Computed values

Compound, Symmetry, Functional, Remark, Result
Ti3Pd4, #63, DFT (r2SCAN), the magnetic order is undecided, largest atomic magnetic moment 0.84 μB; spontaneous magnetization 0.00 T; magnitude of the spin polarisation of the Fermi-level density of states 0.00 %; energy by which FM order is favored over the best competing order -1 meV per magnetic atom
MoSi15(CN2)8N16, #1, DFT (r2SCAN), the magnetic order is undecided, largest atomic magnetic moment 0.94 μB; spontaneous magnetization 0.03 T; energy by which FM order is favored over the best competing order 0.0 meV per magnetic atom